First-principles data

Ni5Al3 in Cmmm, 0.2 at.% excess Al, with the a axis shorter than b | r2SCAN + dilute-defect thermodynamics (remark: this method missed its lab check on diffusion in compounds; a lower path may exist; a lower form of the defect may exist) | effective activation energy at 300 °C of diffusion by the Ni antisite-vacancy pair, formation plus migration (along b): 4.74 eV